DFT results

The reaction O-H* + SiMe3(NHSiMe3) → O-SiMe3* + SiMe3(NH2) (SiMe3(NHSiMe3) = hexamethyldisilazane) on methylated amorphous SiO₂ with 2.8 × 10¹⁴ Si-CH₃/cm² and 1.4 × 10¹⁴ OH/cm² (SiOCH model) (1.45 nm² supercell, gas pressure 10 Pa) was studied in transition-state theory on optB88-vdW//r2SCAN+rVV10 (remark: not checked against measurements; one patch of a glass that a learned potential made; the slab may have a lower form), where its 250 °C desorption rate constant of the gaseous product, as log10(k/s⁻¹) equals 12.8.